First-principles data

1. MgCdSTe (R3m), -0.5% biaxial strain in the (11-20) plane: DFT-PBE cell volume per atom 29.3 Å³ per atom
2. zinc blende HfC (F$\bar{4}$3m): DFT-PBEsol cell volume per atom 15.6 Å³ per atom